Task: estimate the SevenNet-0 (machine-learned potential) result for La2LuScO6 (space group No. 156) (remark: doubtful: the cell is unstable against strain in DFT).
Answer: second-order elastic constant C11 151.3 GPa, second-order elastic constant C12 160.9 GPa, second-order elastic constant C13 63.47 GPa, second-order elastic constant C33 121.4 GPa and second-order elastic constant C44 41.60 GPa

Task: estimate the MEAM (force field) result for body-centered cubic Ni.
Answer: second-order elastic constant C11 91.27 GPa, second-order elastic constant C12 226.8 GPa and second-order elastic constant C44 158.6 GPa

Q: What does PET-MAD-S 1.6 (machine-learned potential) give for B2 ThP?
A: The second-order elastic constant C11 is 153.3 GPa, the second-order elastic constant C12 is 60.41 GPa and the second-order elastic constant C44 is -3.72 GPa.

Q: What does DFT-PBE give for HfSiC2 (space group No. 156) (remark: doubtful: the cell is unstable against strain in DFT)?
A: The second-order elastic constant C11 is 290.6 GPa, the second-order elastic constant C12 is 92.89 GPa, the second-order elastic constant C13 is 95.50 GPa, the second-order elastic constant C33 is 373.9 GPa and the second-order elastic constant C44 is -21.19 GPa.

Task: estimate the DFT-PBE result for Li2PNO6 (space group R32).
Answer: second-order elastic constant C11 68.94 GPa, second-order elastic constant C12 37.43 GPa, second-order elastic constant C13 8.40 GPa and second-order elastic constant C33 60.51 GPa

Task: estimate the PET-OMat-S (machine-learned potential) result for IrCuAl4 (space group No. 97).
Answer: second-order elastic constant C11 141.4 GPa, second-order elastic constant C12 144.6 GPa, second-order elastic constant C13 78.66 GPa, second-order elastic constant C33 170.4 GPa and second-order elastic constant C44 14.83 GPa

Q: What does PET-OMat-S (machine-learned potential) give for CoCu3 (space group No. 225)?
A: The second-order elastic constant C11 is 145.6 GPa, the second-order elastic constant C12 is 151.7 GPa and the second-order elastic constant C44 is 113.1 GPa.

Task: estimate the SevenNet-l3i5 (machine-learned potential) result for MgAg5Cd4 (space group No. 123) (remark: doubtful: it relaxed to a cell whose proportions differ from the given one's by over 8%).
Answer: second-order elastic constant C11 67.50 GPa, second-order elastic constant C12 72.65 GPa, second-order elastic constant C13 73.77 GPa, second-order elastic constant C33 95.12 GPa and second-order elastic constant C44 24.13 GPa

Task: estimate the RPBE result for CoAg (space group P-6m2).
Answer: second-order elastic constant C11 195.2 GPa, second-order elastic constant C12 109.8 GPa, second-order elastic constant C13 58.37 GPa, second-order elastic constant C33 172.7 GPa, second-order elastic constant C44 31.13 GPa and Voigt-Reuss-Hill Poisson ratio ν_VRH 0.334

Q: What does PET-MAD-S 1.6 (machine-learned potential) give for CdSnSeTe (space group No. 160)?
A: The second-order elastic constant C11 is 62.33 GPa, the second-order elastic constant C12 is 36.29 GPa, the second-order elastic constant C13 is 20.17 GPa, the second-order elastic constant C33 is 43.25 GPa and the second-order elastic constant C44 is 0.68 GPa.

Task: estimate the DFT-PBEsol result for TiNbC (space group No. 156) (remark: doubtful: the cell is unstable against strain in DFT).
Answer: second-order elastic constant C11 399.9 GPa, second-order elastic constant C12 99.30 GPa, second-order elastic constant C13 85.29 GPa, second-order elastic constant C33 341.8 GPa and second-order elastic constant C44 -37.10 GPa

Task: estimate the DFT-PBE result for L12 Ni3Pd.
Answer: second-order elastic constant C11 255.1 GPa, second-order elastic constant C12 148.4 GPa, second-order elastic constant C44 109.5 GPa, Voigt-Reuss-Hill Poisson ratio ν_VRH 0.306, longitudinal sound speed in the polycrystalline material 5.504 km/s and vt (polycrystal) 2.911 km/s

Task: estimate the DFT-PBEsol result for RbZnBr3 (space group No. 194).
Answer: second-order elastic constant C11 30.53 GPa, second-order elastic constant C12 11.38 GPa, second-order elastic constant C13 6.26 GPa, second-order elastic constant C33 43.41 GPa, second-order elastic constant C44 -2.27 GPa and highest Γ-point phonon frequency of the simulation cell 199.6 1/cm

Task: estimate the DFT-PBEsol result for double perovskite Cs2AgInBr6 (space group Fm-3m) (remark: doubtful: the cell is unstable against strain in DFT).
Answer: second-order elastic constant C11 -26.31 GPa, second-order elastic constant C12 56.32 GPa and second-order elastic constant C44 9.78 GPa

Task: estimate the MACE-MPA-0 (machine-learned potential) result for Co2PBr (space group P-6m2).
Answer: second-order elastic constant C11 112.2 GPa, second-order elastic constant C12 43.41 GPa, second-order elastic constant C13 33.75 GPa, second-order elastic constant C33 89.09 GPa and second-order elastic constant C44 -12.80 GPa

Q: What does SevenNet-l3i5 (machine-learned potential) give for Ni2Ge3 (space group No. 164)?
A: The second-order elastic constant C11 is 121.9 GPa, the second-order elastic constant C12 is 107.2 GPa, the second-order elastic constant C13 is 101.6 GPa, the second-order elastic constant C33 is 133.2 GPa and the second-order elastic constant C44 is 8.33 GPa.

Task: estimate the EAM (force field) result for bcc Pd.
Answer: second-order elastic constant C11 165.2 GPa, second-order elastic constant C12 178.2 GPa and second-order elastic constant C44 83.74 GPa

Q: What does PET-OMAD-S (machine-learned potential) give for β-Sn3N4?
A: The second-order elastic constant C11 is 152.2 GPa, the second-order elastic constant C12 is 108.5 GPa, the second-order elastic constant C13 is 68.74 GPa, the second-order elastic constant C33 is 238.2 GPa and the second-order elastic constant C44 is -14.93 GPa.

Q: What does SevenNet-l3i5 (machine-learned potential) give for S (space group No. 221)?
A: The second-order elastic constant C11 is 67.01 GPa, the second-order elastic constant C12 is 80.54 GPa and the second-order elastic constant C44 is 10.80 GPa.

Q: What does MACE-MPA-0 (machine-learned potential) give for ScIn2Al3N6 (space group No. 156)?
A: The second-order elastic constant C11 is 241.4 GPa, the second-order elastic constant C12 is 112.3 GPa, the second-order elastic constant C13 is 99.05 GPa, the second-order elastic constant C33 is 267.9 GPa, the second-order elastic constant C44 is -81.68 GPa and the highest Γ-point phonon frequency of the simulation cell is 749.7 1/cm.

Q: What does PET-MAD-S 1.6 (machine-learned potential) give for In (space group Im-3m)?
A: The second-order elastic constant C11 is 28.28 GPa, the second-order elastic constant C12 is 37.74 GPa and the second-order elastic constant C44 is 3.83 GPa.

Q: What does DFT (LDA) give for La2GaAlO6 (space group No. 148) (remark: doubtful: the cell is unstable against strain in DFT)?
A: The second-order elastic constant C11 is 273.1 GPa, the second-order elastic constant C12 is 222.4 GPa, the second-order elastic constant C13 is 116.3 GPa, the second-order elastic constant C33 is 383.8 GPa and the second-order elastic constant C44 is 66.04 GPa.

Task: estimate the MACE-MPA-0 (machine-learned potential) result for Mg3P2O8 (space group No. 166) (remark: doubtful: the cell is unstable against strain in DFT).
Answer: second-order elastic constant C11 218.9 GPa, second-order elastic constant C12 86.66 GPa, second-order elastic constant C13 81.17 GPa, second-order elastic constant C33 332.1 GPa and second-order elastic constant C44 -74.86 GPa

Q: What does DFT-PBEsol give for Sr2ScVO6 (space group No. 87)?
A: The second-order elastic constant C11 is 277.3 GPa, the second-order elastic constant C12 is 95.34 GPa, the second-order elastic constant C13 is 111.6 GPa and the second-order elastic constant C33 is 312.7 GPa.